Calculated properties

ordered In0.5Ga1.5S3 (Pnma) | r²SCAN+rVV10 | magnetization M: 0.00 μ_B/atom
NiW2O7 (Pnma) | r²SCAN+U+rVV10 | average volume per atom: 11.3 Å³/atom
V4Mn4C (P4/mmm) | DFT-r2SCAN | bulk modulus B: 121 GPa
Ba2MoSnAs4 (P-1) | DFT-r2SCAN | E_f: -0.71 eV atom⁻¹
La2YRhO6 (C2/c) | r²SCAN+rVV10 | density: 6.26 g/cm^3 | signed distance to the hull of all other phases (positive above): 35 meV/atom | cohesive energy Ec: 6.68 eV atom⁻¹
RhVS4 (C2/m) | r²SCAN+rVV10 | average volume per atom: 19.9 Å³/atom
Cu4WSe5 (I4/mmm) | r²SCAN+rVV10 | theoretical band gap: 0.00 eV
Ba2YbF6 (Cmce) | DFT-r2SCAN | E_f: -4.06 eV atom⁻¹